Calculated properties

| formula | functional | valence offset (film less substrate) [eV] | conduction offset (film less substrate) [eV] |
|---|---|---|---|
| Ba2NF(10-14)/Ca2ZnN2(001) | r2SCAN+rVV10 with HSE06 band edges | -0.0947 | 0.145 |